Computed values

| Crystal | Space group | System | Method | Median v_g of heat-carrying phonons along the direction of lowest κ [km/s] | Median relaxation time of heat-carrying phonons along the lowest-κ direction [ps] |
|---|---|---|---|---|---|
| AgRuP₂O₈ | C2/m | at 300 K | r2SCAN meta-GGA | 1.3 | 3.0 |
| CaNiPt3O8 | R-3m | at 600 K | r2SCAN+U | 1.4 | 19 |
| BaGe4O9 | P321 | at 300 K | r2SCAN meta-GGA | 1.8 | 12 |
| CaBe₂N₂ (calcium beryllium nitride) | I4/mcm | at 300 K | r2SCAN meta-GGA | 2.6 | 3.3 |